DFT results

LDA run on (100) ZrLi surface (P4/nmm, tetragonal), 6.0 Å slab (remark: doubtful: it includes the strain energy of another functional's geometry) finished: surface energy = 1.28 J/m2
PBE+D3(BJ) run on (10-10) thallium monoselenide surface (P6_3/mmc, hexagonal), 17.9 Å slab (remark: doubtful: it includes the strain energy of another functional's geometry) finished: surface energy = 0.25 J/m2
r2SCAN run on (11-20) aluminium oxide surface (R3m, rhombohedral), 10.6 Å slab finished: surface energy = 1.71 J/m2 [measured: Al2O3 (phase not stated): mean surface energy = 0.905 J/m² (polycrystal)]
LDA run on (100) Ga2BAsSb2 surface (Imm2, orthorhombic), 7.9 Å slab finished: surface energy = 0.58 J/m2
EAM (force field) run on (010) Fe3Ni2 surface (Fmmm, orthorhombic), 3.8 Å slab finished: surface energy = 1.64 J/m2
PET-OMat-S (machine-learned potential) run on HgTe (I-4m2), (100) surface, 5.9 Å film finished: surface energy = 0.08 J/m2
r2SCAN run on (010) monoclinic lithium metazirconate surface, 9.1 Å slab (remark: doubtful: it includes the strain energy of another functional's geometry) finished: surface energy = 2.52 J/m2
WC run on (100) Cu3SbSe4 surface (I-42m, tetragonal), 14.1 Å slab (remark: doubtful: it includes the strain energy of another functional's geometry) finished: surface energy = 0.84 J/m2
revPBE run on (11-20) ordered Mg0.25Cd0.25Zn0.5S surface (P3m1, trigonal), 5.9 Å slab (remark: doubtful: it includes the strain energy of another functional's geometry) finished: surface energy = 0.39 J/m2
PET-OMAD-S (machine-learned potential) run on (11-20) Pb3Cd2S3Te2 surface (R3m, rhombohedral), 4.2 Å slab finished: surface energy = 0.18 J/m2
TPSS run on (001) rock-salt potassium fluoride surface, 10.8 Å slab (remark: doubtful: it includes the strain energy of another functional's geometry) finished: surface energy = 0.15 J/m2
PBEsol run on (10-10) hexagonal Laves phase CaMg2 surface, 5.4 Å slab finished: surface energy = 0.70 J/m2